DFT results

r2SCAN+rVV10 predicts that amorphous Se56As44 (remark: a learned potential made the glass) has a density of 4.42 g/cm³.

r2SCAN+rVV10 gives amorphous Si60Al40 oxynitride with 11% N (remark: a learned potential made the glass; this method failed its lab check; its conductivities tend to be low) an Allen–Feldman κ at 100 K of 0.471 W/m-K, an Allen–Feldman κ at 150 K of 0.688 W/m-K, an Allen–Feldman κ at 200 K of 0.845 W/m-K, an Allen–Feldman κ at 250 K of 0.959 W/m-K, an Allen–Feldman κ at 400 K of 1.16 W/m-K and an Allen–Feldman κ at 500 K of 1.23 W/m-K.

r2SCAN with HSE06's shift predicts that amorphous ZrO2-SiO2 (33 mol% SiO2, balance ZrO2) (remark: a learned potential made the glass) has a computed Tauc band gap of 5.353 eV and a n at 633 nm of 1.948.

r2SCAN+rVV10 gives amorphous Hf83Ti9Ta8 oxide (remark: a learned potential made the glass) a harmonic vibrational heat capacity per unit mass at 500 K of 0.337 kJ/(kg K) and a harmonic vibrational heat capacity per unit mass at 600 K of 0.349 kJ/(kg K).

r2SCAN+rVV10 predicts that amorphous B0.48C0.08N0.39H0.05 (3.013 g/cm3) (remark: a learned potential made the glass; the glass is under strong stress) has an average Z*(B) of 1.89 e, an average Z*(C) of -0.92 e, an average Z*(H) of 0.11 e and an average Z*(N) of -2.13 e.

r2SCAN with HSE06's shift predicts that amorphous Si64Zn23Zr13 oxide (remark: a learned potential made the glass) has a computed Tauc band gap of 5.629 eV and a n at 633 nm of 1.642.

r2SCAN with HSE06's shift gives amorphous SnO2-ZnO-Al2O3 (molar ratio 43.8:37.9:18.3) (remark: a learned potential made the glass) a computed Tauc band gap of 2.893 eV and a n at 633 nm of 1.927.

r2SCAN+rVV10 gives amorphous S44Te32Sb15Ge9 (remark: a learned potential made the glass; this method failed its lab check; its conductivities tend to be low) an Allen–Feldman κ at 100 K of 0.136 W/m-K, an Allen–Feldman κ at 150 K of 0.144 W/m-K, an Allen–Feldman κ at 200 K of 0.148 W/m-K, an Allen–Feldman κ at 250 K of 0.150 W/m-K, an Allen–Feldman κ at 400 K of 0.152 W/m-K and an Allen–Feldman κ at 500 K of 0.153 W/m-K.

DFT-HSE06 gives Os on the Ti site in amorphous O66.67Ti33.33 (arithmetic mean over sites) (remark: this method failed its lab check; a learned potential made the glass) a double donor level (+/2+) above Ev of 1.82 eV, a double donor level (+/2+) below Ec of 2.42 eV, a donor level (0/+) above Ev of 2.68 eV, a donor level (0/+) below Ec of 1.56 eV, an acceptor level (-/0) above Ev of 3.28 eV and an acceptor level (-/0) below Ec of 0.97 eV.

r2SCAN+rVV10 predicts that amorphous Zr64Ta36 oxide (remark: a learned potential made the glass) has a density of 6.53 g/cm³.

r2SCAN+rVV10 gives amorphous Te45Se35Si15Ge5 (remark: a learned potential made the glass; the alloy has partly unmixed) a static dielectric constant κ of 17.1.

DFT-r2SCAN gives amorphous Hf91La9 oxide (remark: a learned potential made the glass) a dielectric constant κ (static) of 20.235.